Relaxed structures from a DFT study of an ordered monolayer of the phosphonic acid C10H6F17O3P (R-PO(OH)2 → RPO3H* + H*, R = 1H,1H,2H,2H-perfluorodecyl, H* on a surface anion) on bare GaN(10-10)

They can include metastable forms, forms that only their symmetry keeps from distorting, and reference structures, such as a clean host or a free molecule. Many lattices were held, and may come from another functional. Learned potentials proposed many of the starting structures, and made any amorphous part.

A slab (10 C, 17 F, 24 Ga, 6 H, 24 N, 3 O and 1 P atoms), relaxed in rev-vdW-DF2 with the first 24 atoms held:
85
Lattice="8.3763 4.5474 0 -2.4687 4.5474 0 0 0 42" pbc="T T F"
N 0.464 2.475 1
N 3.256 3.991 1
N 6.048 5.507 1
Ga 1.319 0.9 1.248
Ga 4.111 2.416 1.248
Ga 6.903 3.932 1.248
Ga -1.228 2.262 1.797
Ga 1.564 3.777 1.797
Ga 4.356 5.293 1.797
N -2.155 3.97 1.881
N 0.637 5.486 1.881
N 3.429 7.002 1.881
N -0.935 1.723 3.729
N 1.857 3.239 3.729
N 4.649 4.754 3.729
Ga -0.011 0.02 3.779
Ga 2.781 1.536 3.779
Ga 5.573 3.052 3.779
Ga 0.163 3.03 4.622
Ga 2.955 4.546 4.622
N -0.769 4.747 4.649
Ga 5.747 6.062 4.622
N 2.023 6.263 4.649
N 4.815 7.778 4.649
Ga 1.402 0.767 6.509
N 0.469 2.48 6.486
Ga 6.97 3.79 6.509
N 3.252 3.995 6.512
N 6.043 5.506 6.486
Ga 1.72 6.821 6.532
Ga -1.234 2.276 7.392
Ga 1.542 3.792 7.425
N -2.165 3.989 7.409
Ga 4.356 5.319 7.421
N 0.613 5.51 7.459
N 3.424 7.035 7.457
Ga -0.002 0.007 9.244
N -0.924 1.71 9.218
N 1.848 3.217 9.325
N 4.672 4.748 9.317
Ga 2.823 1.533 9.362
Ga 3.087 7.562 9.359
Ga 2.887 4.673 9.991
Ga 0.123 3.016 10.198
N -0.773 4.725 10.158
Ga 5.782 6.083 10.187
N 2.023 6.267 10.225
N 4.839 7.766 10.157
H 4.809 8.08 11.148
H -1.024 4.911 11.152
O 6.259 5.704 11.931
O 0.131 2.47 11.971
P -0.701 1.299 12.625
O -2.422 4.539 12.583
H 6.709 7.343 14.18
C 7.272 6.401 14.291
H 6.327 4.412 14.41
F 4.378 6.285 14.43
H -0.163 2.084 14.811
C 6.478 5.306 15.037
F 4.003 3.73 15.094
C 5.111 5.775 15.485
H 7.02 4.965 15.93
F 2.164 5.685 15.979
C 4.286 4.604 16.112
F 1.777 2.977 16.27
F 5.219 6.799 16.411
C 2.951 4.977 16.842
F 5.093 3.966 17.019
F -0.026 4.771 17.298
C 2.127 3.737 17.352
F -0.269 2.021 17.638
F 3.255 5.758 17.919
C 0.81 4.091 18.14
F 2.928 3 18.175
F 6.211 8.324 18.587
C 0.034 2.84 18.691
F 6.122 5.521 19.12
F 1.13 4.889 19.198
C -1.299 3.169 19.447
F 0.843 2.164 19.558
C 6.342 6.471 20.052
F -1.036 4.014 20.485
F 5.15 6.884 20.541
F 7.06 5.932 21.062

A slab (10 C, 17 F, 24 Ga, 6 H, 24 N, 3 O and 1 P atoms), relaxed in rev-vdW-DF2 with the first 24 atoms held:
85
Lattice="8.3763 4.5474 0 -2.4687 4.5474 0 0 0 42" pbc="T T F"
N 0.464 2.475 1
N 3.256 3.991 1
N 6.048 5.507 1
Ga 1.319 0.9 1.248
Ga 4.111 2.416 1.248
Ga 6.903 3.932 1.248
Ga -1.228 2.262 1.797
Ga 1.564 3.777 1.797
Ga 4.356 5.293 1.797
N -2.155 3.97 1.881
N 0.637 5.486 1.881
N 3.429 7.002 1.881
N -0.935 1.723 3.729
N 1.857 3.239 3.729
N 4.649 4.754 3.729
Ga -0.011 0.02 3.779
Ga 2.781 1.536 3.779
Ga 5.573 3.052 3.779
Ga 0.163 3.03 4.622
Ga 2.955 4.546 4.622
N -0.769 4.747 4.649
Ga 5.747 6.062 4.622
N 2.023 6.263 4.649
N 4.815 7.778 4.649
Ga 1.403 0.767 6.509
N 0.471 2.48 6.485
Ga 6.971 3.791 6.508
N 3.248 3.993 6.513
N 6.043 5.507 6.486
Ga 1.717 6.819 6.532
Ga -1.23 2.278 7.39
Ga 1.539 3.789 7.432
N -2.164 3.989 7.408
Ga 4.353 5.318 7.414
N 0.611 5.508 7.464
N 3.422 7.034 7.453
Ga 0.001 0.008 9.243
N -0.917 1.713 9.215
N 1.841 3.213 9.338
N 4.666 4.746 9.306
Ga 5.552 3.015 9.354
Ga 0.352 6.077 9.369
Ga 2.885 4.671 9.989
N 4.836 7.768 10.144
Ga 0.119 3.008 10.226
N -0.774 4.72 10.17
Ga 5.778 6.086 10.157
N 2.023 6.267 10.225
H 4.817 8.075 11.138
H -1.032 4.914 11.159
O 6.237 5.713 11.9
O 0.114 2.445 12.001
P 7.638 5.822 12.635
O 5.903 9.056 12.58
H 5.228 5.417 13.946
H 6.82 7.386 14.225
C 7.147 6.336 14.302
C 5.991 5.422 14.738
H 6.334 4.386 14.874
H -0.363 1.723 14.98
F 3.111 5.58 15.121
F 4.129 3.781 15.938
C 5.296 5.839 16.016
F 5.067 7.206 16.044
C 3.913 5.119 16.142
F 0.909 5.611 16.666
F 1.641 3.525 16.846
F 6.052 5.539 17.128
C 1.649 4.759 17.434
C 3.133 5.293 17.486
F 3.097 6.618 17.803
F -0.794 3.266 18.014
F 1.267 0.891 18.239
F 3.806 4.618 18.465
C -0.575 4.362 18.799
C 0.972 4.641 18.847
F 1.574 3.622 19.526
F 1.178 5.81 19.524
F 5.365 7.194 19.537
F 7.391 4.8 19.567
C -1.229 4.108 20.201
C 5.611 8.358 20.172
F -0.634 3.036 20.801
F -1.037 5.215 20.977
F 5.181 8.253 21.452
